Simulation summary

crystal  space group  system  functional  remark  result
gas-phase dissociation MoCl4(OMe)⁺ → MoCl3(OMe) + Cl⁺  -  -  ωB97M-V//ωB97X-D3(BJ)  not checked against measurements; far from the other functionals  dissociation energy at 0 K 6.38 eV
a-SiO2 with a surface OH coverage of 4.1 per nm²  -  reaction O-H* + HfCp2Me2 → O-Hf(C5H5)Me2* + CpH (HfCp2Me2 = bis(cyclopentadienyl)dimethylhafnium), 1.45 nm² cell, gas at 10 Pa  transition-state theory on optB88-vdW//r2SCAN+rVV10  r2SCAN+rVV10 missed its lab check on sticking probabilities; one patch of a glass that a learned potential made; the saddle may be that of another motion; the slab has a lower form; with estimated vibrations  log10 of the site-normalised net rate (s⁻¹) at 150 °C, parallel reactions not considered -6.5; log10 of the site-normalised net rate (s⁻¹) at 250 °C, parallel reactions not considered -4.2; log10 of the site-normalised net rate (s⁻¹) at 350 °C, parallel reactions not considered -3.8; log10 of the site-normalised net rate (s⁻¹) at 450 °C, parallel reactions not considered -3.5
indium gallium zinc oxide (InGaZnO4)  P2/m  complex formed by tungsten replacing indium and a zinc antisite on the gallium site, with its cations ordered, in its lowest form at each charge  DFT-r2SCAN  not checked against measurements  defect relaxation volume for q = 0 0.3 Å^3
the aqueous oxidation of the Si-H bond of SiH2(SiH3)-H (a cluster model of silicon) by peracetic acid  -  3 further explicit waters, etchant at 1 mol/L, multistep oxidation  r2SCAN-D4/SMD//B3LYP-D4  this method missed its lab check  effective activation Gibbs energy at 25 °C (maximum rise above the lowest preceding minimum, reactants included) 117.6 kJ/mol; log10 of the Eyring rate constant per bond (s⁻¹) at 25 °C and 1 M etchant -7.8
Ca adatom on suspended graphene with a double vacancy in which 4 of the edge carbons are substituted by O  -  where it lands  r2SCAN+rVV10  -  q_Bader(Ca) 1.57 e; atomic moment of calcium by Hirshfeld analysis 0.00 μB; total spin moment of the cell 0 μB; minimum Ca–O distance 2.14 angstrom; minimum Ca–C distance 2.35 angstrom
cubic Sc2O3  Ia-3  interstitial Na  DFT-HSE06  this charge state isn't settled  nearest-neighbour Na–O distance, charge state -1 2.19 angstrom
the gas-phase dissociative ionization e⁻ + XeF4 → XeF3⁺ + F + 2 e⁻  -  -  CCSD(T)//ωB97X-D3(BJ)  not checked against measurements  0 K thermochemical threshold energy 13.01 eV
Ca-Ti co-doped h-BN-like AlN (16.7% Ca, 16.7% Ti of cation sites), constrained to be planar  -  stress-free, one quasi-random Al32Ca8Ti8N48 cell  r2SCAN+rVV10  -  effective coordination number of N 4.2; average bond distance of N to its bonded neighbors 1.989 angstrom
gaseous CoOCp(CO)  -  -  ωB97M-V//ωB97X-D3(BJ)  a species has a lower, rearranged form  2S+1 (ground state) 3
clean TiN(100) surface  -  reaction [C4H10N]* + Ru(tmm)(CO)3 → [C4H10N]Ru(tmm)(CO)2* + CO (Ru(tmm)(CO)3 = tricarbonyl(trimethylenemethane)ruthenium) at a full inhibitor layer of butylamine (bound by BuNH2 → C4H10N* + ½ H2; 5.6 per nm²), less one molecule per cell,, 1.78 nm² cell, gas at 10 Pa  transition-state theory on r2SCAN+rVV10  not checked against measurements; a higher saddle may lie on the way; a spectator ligand has slipped on or left its metal; an unconfirmed saddle; its electronic state is in doubt; the separated products may be too high; with estimated vibrations  log10 of the site-normalised net rate (s⁻¹) at 150 °C, parallel reactions not considered -22.0; log10 of the site-normalised net rate (s⁻¹) at 250 °C, parallel reactions not considered -18.4; log10 of the site-normalised net rate (s⁻¹) at 350 °C, parallel reactions not considered -15.8
palladium monosilicide (PdSi)  Pnma  exchange of a host Pd atom with a neighboring Pd vacancy, 2.88 Å jump with fractional vector -0.5, 0, 0.12  PBEsol + a wind-force scattering model  the same calculation in r2SCAN missed its lab check; its sign is often wrong in transition metals  wind effective charge–resistivity product K for current along the hop direction (negative if the atom is pushed with the electrons) -169 μΩ cm
gas-phase reaction ZrI4 + NH3 → ZrI3(NH2) + HI  -  -  transition-state theory on PBE0-D3(BJ)  not checked against measurements; the saddle lies below the separated products; the barrier from the reactants' complex may be much higher  log10 of the pseudo-first-order rate constant in s⁻¹ at 100 Pa of co-reactant and 200 °C -3.8; log10 of the pseudo-first-order rate constant in s⁻¹ at 100 Pa of co-reactant and 300 °C -2.5; log10 of the pseudo-first-order rate constant in s⁻¹ at 100 Pa of co-reactant and 400 °C -1.6